Simulation summary

compound & space group & system & functional & remark & result \\
\hline
a single Co adatom on Si(100)-(2×1), with one F on each dimer atom & - & including any reaction with the surface & r²SCAN+rVV10 & this method missed its lab check; an atom lies within the surface; it reacts with the surface, and a lower structure may well be missing & adatom adsorption energy vs. free atom, sign chosen so that positive means bound 3.79 eV \\
indium gallium zinc oxide & R3m & Nb_In & HSE06 & - & PL FWHM (300 K, hole capture, initial charge +1) 0.67 eV \\
beta-silicon nitride & - & P_N, on the N site with 3 Si neighbours at a mean 1.73 Å, net spin 1 μB at charge +1 and 0 μB at charge 0, in a metastable form at charge 0 & HSE06 + one-dimensional multiphonon theory & one charge is never the lowest (negative U); such values missed their lab check badly, and real capture can be far faster & hole capture cross section by direct multiphonon emission at 300 K for the defect in charge state 0 2e-18 cm²; hole capture cross section by direct multiphonon emission at 150 K for the defect in charge state 0 2e-18 cm²; hole capture cross section by direct multiphonon emission at 450 K for the defect in charge state 0 3.1e-18 cm²; hole capture coefficient C_p at 300 K by direct multiphonon capture, initial charge state 0 2.3e-11 cm³/s; local Arrhenius activation energy of the cross-section for capturing a hole at charge 0, near 300 K 0.02 eV \\
B3-type Al₀.₇₅Sc₀.₂₅N with Ga at 25% cation-site occupancy & - & stress-free, one quasi-random Al24Sc12Ga12N48 cell & HSE06 on r²SCAN+rVV10 geometries & this method missed its lab check & computed VBM–CBM gap (counting any defect levels) 4.19 eV \\
clean (0001) facet of Ru & - & reaction Ru(tmm)(CO)3 → C7H5O3Ru* + H* (by C-H scission; Ru(tmm)(CO)3 = tricarbonyl(trimethylenemethane)ruthenium) at a full inhibitor layer of bis(dimethylamino)dimethylsilane (bound by SiMe2(NMe2)2 → SiC6H17N2* + ½ H2; 1.9 per nm²), 1.57 nm² cell, gas at 10 Pa & transition-state theory on optB88-vdW//r²SCAN+rVV10 & not checked against measurements; an unconfirmed saddle; the inhibitors move aside, over an unknown barrier; with estimated vibrations & Arrhenius activation energy referenced to the adsorbed state at 250 °C 1.09 eV; log10[k(250 °C)/s⁻¹] for the adsorbed precursor state reacting 2.0; log10 of the rate constant of the reverse reaction in s⁻¹ at 250 °C 6.7; log10 γ (γ = reaction probability per collision) at 250 °C -10.6 \\
titanium nitride & Fm3̄m & W_Ti & optB86b-vdW on r²SCAN geometries & not checked against measurements & defect formation energy of dissolved W, chemical potentials fixed by bulk W and bulk Ti 3.46 eV \\
holes self-trapped as a peroxide in the +2 charge state in amorphous indium gallium oxide (In:Ga atomic ratio 1:1) & - & mean over sites at the top of the valence band & HSE06 & a learned potential made the glass; not checked against measurements, and a related check on crystals missed & E_c − ε(2+/0) 1.60 eV; ε(2+/0) − E_v 1.06 eV \\
titanium carbide & Fm3̄m & vacancy-mediated ruthenium diffusion, on Ti's site, paired with a vacancy of Ti, rich limits set by the pure elements or spontaneous vacancies, ignoring other compounds & optB86b-vdW on r²SCAN geometries & the same calculation in r2SCAN missed its lab check; an upper bound; a lower path may be missing; diffusion in real samples may be far faster & activation energy of diffusion with equilibrium vacancies, Ti-rich 9.58 eV; activation energy of diffusion with equilibrium vacancies, C-rich 8.72 eV \\